Computed values

At the LDA level, a sheet of 2H-SnS2 (P-3m1) (1 layer) shows an E_vac − E_VBM of 6.88 eV. Experiment gives SnS2 (P-3m1) an ionisation energy of 6.44 eV (single crystal, 300 K, slight surface contamination, possible band bending, XPS). At the r²SCAN level, a neutral Se-on-Ga antisite (Se_Ga) (site 4 of 4) in a sheet of ordered GaSe0.75S0.25 (32-atom host supercell) (remark: doubtful) shows an E_vac − E_VBM of 5.59 eV. At the PBE+D3(BJ) level, an isolated sheet of SnSSe (P-3m1, No. 164) (4 layers thick) shows an E_vac − E_VBM of 5.87 eV. According to PBEsol, a (0 1 0)-oriented ordered CdS0.5Se0.25Te0.25 surface (Cm, No. 8) (thickness t = 8.6 Å) has an E_vac − E_VBM of 5.71 eV. According to vdW-DF2, a (11-20)-oriented MgSnSSe surface (R3m, No. 160) (thickness t = 5.9 Å) has an E_vac − E_VBM of 4.99 eV. At the PBE level, a (0 0 1)-oriented PtSnS surface (P2_13, No. 198) (thickness t = 6.1 Å) shows an E_vac − E_VBM of 5.47 eV. At the HSE06 level, a (0 1 0)-oriented chalcostibite CuSbS2 surface (Pnma, No. 62) (thickness t = 9.6 Å) shows an E_vac − E_VBM of 5.73 eV. As measured, CuSbS2 (Pnma) has an ionisation energy of 4.98 eV (thermally treated, after in vacuo surface cleaning, residual Na and oxide, XPS). At the r²SCAN level, a (11-20)-oriented R8 Ge surface (7.5 Å thick hydrogen-passivated film) shows an E_vac − E_VBM of 4.84 eV.